{"compound": "InAlP2", "space_group": "#115", "system": "-1.5% biaxial strain in the (001) plane", "method": "GFN1-xTB (tight binding)", "atomic volume [Å3/atom]": 23.5}
{"compound": "TiSi2-type RuAl2", "system": "+2% uniaxial strain along [100]", "method": "PET-MAD-S 1.6 (machine-learned potential)", "atomic volume [Å3/atom]": 14.0}